Simulation summary

compound & symmetry & case & theory & remark & log10 of the vacancy-to-host-atom ratio at which half of the hydrogen is trapped at 100 °C & log10 of the vacancy-to-host-atom ratio at which half of the hydrogen is trapped at 400 °C & log10 of the vacancy-to-host-atom ratio at which half of the hydrogen is trapped at 800 °C \\
\hline
cubic tantalum metal & Im$\bar{3}$m & bound vacancy–hydrogen pair & RPBE on rescaled r2SCAN geometries & not checked against measurements & -5.2 & -3.1 & -2.2 \\
tetragonal Ti$_2$CN & I4$_1$/amd & V_N–H complex & RPBE on rescaled r2SCAN geometries & not checked against measurements & -29.0 & -16.1 & -10.2 \\
trigonal Ni-Al compound Ni$_2$Al$_3$ & P$\bar{3}$m1 & V_Ni–H complex & PBEsol on rescaled r2SCAN geometries & not checked against measurements & -4.1 & -2.6 & -1.9 \\
ZrC & Fm-3m & H trapped at a vacancy of C & RPBE on rescaled r2SCAN geometries & not checked against measurements & -23.0 & -12.7 & -8.0 \\